Q: What does PBE give for the (10-10) surface of wurtzite InP in P63mc (3.6 Å film)?
A: The electron affinity (EA) is 3.61 eV.
As measured, InP (zincblende, F-43m) has an electron affinity of 4.35 eV (300 K).